Simulation summary

Compound; Case; Functional; Remark; Result
BPSG (Si₂₈B₆P₄O₇₅ model, Si:B:P = 14:3:2); reaction Si-O + CH3OH → Si-OCH3 + H-O of one molecule with one Si-O bond, prior to gas exposure, at one typical 1.62 Å bond between the Si to be attacked (bound to 4 O) and the leaving O (bound to 2 Si, bond angle 143°); r2SCAN+rVV10; the glass is a bond-switching model; "net charge on the attacked Si by Bader partitioning 3.27 e; atoms-in-molecules (AIM) net charge of the leaving oxygen -1.63 e"
low-k organosilicate glass (SiCOH) with a 1:1 CH3:Si ratio (Si₂₂C₂₂O₃₃H₆₆ supercell); reaction Si-O + H2S → Si-SH + H-O of one molecule with one Si-O bond, at one 1.65 Å bond picked for a low product, with the attacked Si bonded to 3 O and 1 C, and the leaving O to 2 Si at an angle of 128° to the bond, in the product; r2SCAN+rVV10; the glass is a bond-switching model; "net charge on the attacked Si by Bader partitioning 3.02 e; atoms-in-molecules (AIM) net charge of the leaving oxygen -1.46 e; Bader effective charge of the S atom originating from the molecule -0.71 e; atoms-in-molecules (AIM) net charge of the transferred hydrogen 0.63 e"
organosilicate glass (SiCOH) with 25% of its bridges as Si-CH₂-Si (Si₃₂C₁₆O₄₈H₃₂ model); reaction Si-O + H2S → Si-SH + H-O of one molecule with one Si-O bond, post-reaction configuration for one bond chosen for a low-lying saddle point, originally 1.64 Å long, with target Si attached to 3 O and 1 C and departing O to 2 Si at 135° relative to the bond; r2SCAN+rVV10; the glass is a bond-switching model; "net charge on the attacked Si by Bader partitioning 3.01 e; atoms-in-molecules (AIM) net charge of the leaving oxygen -1.48 e; Bader effective charge of the S atom originating from the molecule -0.66 e; atoms-in-molecules (AIM) net charge of the transferred hydrogen 0.65 e"
non-crystalline SiOₓ of composition x = 1.5 (Si₄₄O₆₆ cell); reaction Si-O + HCl → Si-Cl + H-O of one molecule with one Si-O bond, at one 1.66 Å bond picked for a low transition state, with the attacked Si bonded to 3 O and 1 Si, and the leaving O to 2 Si at an angle of 121° to the bond, in the product; r2SCAN+rVV10; the glass is a bond-switching model; "net charge on the attacked Si by Bader partitioning 1.93 e; atoms-in-molecules (AIM) net charge of the leaving oxygen -1.46 e; Bader effective charge of the Cl atom originating from the molecule -0.76 e; atoms-in-molecules (AIM) net charge of the transferred hydrogen 0.65 e"
amorphous SiC:H with a hydrogen content of 42 at.% (simulation cell Si₄₀C₄₄H₆₀); reaction Si-C + CH3OH → Si-OCH3 + H-C of one molecule with one Si-C bond, at one 1.91 Å bond picked for a low transition state, with the attacked Si bonded to 1 H and 3 C, and the leaving C to 1 H and 3 Si at angles of 101°, 103° and 131° to the bond, before the molecule comes; r2SCAN+rVV10; the glass is a bond-switching model; "net charge on the attacked Si by Bader partitioning 2.72 e; atoms-in-molecules (AIM) net charge of the leaving carbon -2.05 e"
amorphous SiOCN with 11% H (modelled as Si40O40N18C10H14); reaction Si-O + HBr → Si-Br + H-O of one molecule with one Si-O bond, at one 1.63 Å bond picked for a low transition state, with the attacked Si bonded to 4 O, and the leaving O to 2 Si at an angle of 144° to the bond, in the product; r2SCAN+rVV10; the glass is a bond-switching model; "net charge on the attacked Si by Bader partitioning 3.14 e; atoms-in-molecules (AIM) net charge of the leaving oxygen -1.47 e; Bader effective charge of the Br atom originating from the molecule -0.69 e; atoms-in-molecules (AIM) net charge of the transferred hydrogen 0.64 e"
hydrogenated amorphous silicon carbon nitride (SiCN:H) with 21 at.% H (model composition Si₄₆N₃₂C₂₆H₂₈); reaction Si-C + HCl → Si-Cl + H-C of one molecule with one Si-C bond, at one 1.94 Å bond picked for a low transition state, with the attacked Si bonded to 2 N and 2 C, and the leaving C to 4 Si at angles of 85°, 91° and 134° to the bond, with the molecule beside it, before it reacts; r2SCAN+rVV10; the glass is a bond-switching model; "net charge on the attacked Si by Bader partitioning 2.92 e; atoms-in-molecules (AIM) net charge of the leaving carbon -2.85 e; Bader effective charge of the Cl atom originating from the molecule -0.49 e; atoms-in-molecules (AIM) net charge of the transferred hydrogen 0.40 e"
glassy HfSiO₄; reaction Si-O + H2S → Si-SH + H-O of one molecule with one Si-O bond, Si–O bond length 1.66 Å (typical), attacked Si with 4 O neighbours, leaving O with 1 Si and 2 Hf neighbours at 100° and 101° to the bond, molecule absent; r2SCAN+rVV10; a learned potential made the glass; "net charge on the attacked Si by Bader partitioning 3.21 e; atoms-in-molecules (AIM) net charge of the leaving oxygen -1.45 e"